First-principles data

When BaP2RhTi [I-4m2] is calculated with r2SCAN, the mean Bader basin volume (Ba) is 26.0 Å³, the mean Bader basin volume (Ti) is 10.1 Å³, the mean Bader basin volume (Rh) is 19.8 Å³ and the mean Bader basin volume (P) is 24.1 Å³.

When Au8CuZn2 [C2/m] is calculated with r2SCAN, the elastic constant (C11) is 162 GPa, the elastic constant (C12) is 137 GPa, the elastic constant (C13) is 115 GPa, the elastic constant (C22) is 175 GPa, the elastic constant (C23) is 135 GPa and the elastic constant (C33) is 193 GPa.

We ran r²SCAN+U+rVV10 on Co4(C2O4)(PO4)2·2H2O [P21/c] and found that its field gradient Vzz (C) is 3.76 ×10²¹ V/m², its field gradient's asymmetry (C) is 0.37, its field gradient Vzz (P) is 2.15 ×10²¹ V/m² and its field gradient's asymmetry (P) is 0.79.

When Cl5CsK2Pu [Immm] is calculated with r²SCAN+rVV10, the magnetisation is 0.23 T and the spin polarisation at Fermi level is 78 %.